{"formula": "K2SiN2", "sg": "I4/mmm, No. 139", "xc": "DFT-HSE06", "average volume per atom [Å3/atom]": 22.0}
{"formula": "ordered Ge0.5Si0.5C", "sg": "P-4m2, No. 115", "case": "+1% biaxial strain parallel to (001)", "xc": "GFN1-xTB (tight binding)", "average volume per atom [Å3/atom]": 11.9}
{"formula": "ordered CuAlSe0.5S0.5Te", "sg": "C2, No. 5", "case": "ε_[010] = +3%, uniaxial", "xc": "Hartree-Fock", "calculated band gap [eV]": 7.75}
{"formula": "WVNbTi", "sg": "F-43m, No. 216", "case": "under 3 GPa pressure", "xc": "DFT-r2SCAN", "average volume per atom [Å3/atom]": 15.6}
{"formula": "Sc2LaNO2", "sg": "P-3m1, No. 164", "xc": "DFT-HSE06", "calculated band gap [eV]": 0.00}
{"formula": "CuBC4N4 (copper(I) tetracyanoborate)", "sg": "P-43m, No. 215", "case": "ε_[001] = -3%, uniaxial", "xc": "MACE-MPA-0 (machine-learned potential)", "remark": "without LO-TO splitting", "maximum zone-center phonon frequency (no LO-TO splitting) [cm^-1]": 2290}
{"formula": "ordered BaSe0.5Te0.5", "sg": "P4/mmm, No. 123", "xc": "PBEsol+D3", "total energy with respect to the R-3m structure [meV atom⁻¹]": 27.81}
{"formula": "ordered K0.6Li0.4I", "sg": "Imm2, No. 44", "xc": "DFT (LDA)", "remark": "doubtful: it includes the strain energy of another functional's geometry", "ΔHf [eV per atom]": -1.60}